{"formula": "c-Si", "case": "substitutional S impurity (SSi), defect charge +1, spin moment 1 μB, phonon-electron scattering not included", "xc": "r2SCAN + T-matrix and Boltzmann transport", "remark": "this method missed its lab check on dopants that give free carriers; leaves out scattering by the defect's spin or reorientation", "lattice thermal conductivity at 300 K (1e17 defects/cm³) [W/(m K)]": 164, "lattice thermal conductivity at 300 K (1e18 defects/cm³) [W/(m K)]": 156, "lattice thermal conductivity at 300 K (1e19 defects/cm³) [W/(m K)]": 122, "lattice thermal conductivity at 300 K (1e20 defects/cm³) [W/(m K)]": 60.7}
{"formula": "H-covered (0001) surface of the 4H polytype of SiC, with bilayer steps", "case": "reaction SiH4(g) + H* → SiH3* + H2(g) (exchange with a surface group; the molecule's Si atom gives one of its own H atoms to the leaving group, and takes the surface's) at a surface C atom at a step's edge, 2.62 nm² slab cell", "xc": "r2SCAN+rVV10", "length of the new Si-C bond in the product [Å]": 1.91, "length of the new Si-H bond in the product [Å]": 1.47}
{"formula": "F-doped amorphous In-Ga-O (one F_O, In:Ga = 1:1)", "case": "site: O, original coordination: 3 Ga (1.85, 1.88, 2.04 Å), Fermi level: CBM, reference states: ½F₂ and ½O₂", "xc": "HSE06 (relaxed in HSE06)", "remark": "a learned potential made the glass; not checked against measurements; one site in one model; includes a lasting rearrangement of the glass", "formation energy (charge +1) [eV]": -0.69}
{"formula": "gas-phase reaction SiCl3(CH2CH2CH3) + Si(O)(OSiH3)3 → SiCl3(CH2CH2CH2) + Si(OH)(OSiH3)3", "case": "second reactant: a molecular model of a non-bridging oxygen, which is an Si-O radical; surface modeled: silica", "xc": "PBE0-D3(BJ)//ωB97X-D3(BJ)", "remark": "not checked against measurements", "reaction enthalpy at 298 K [kJ/mol]": -83.7}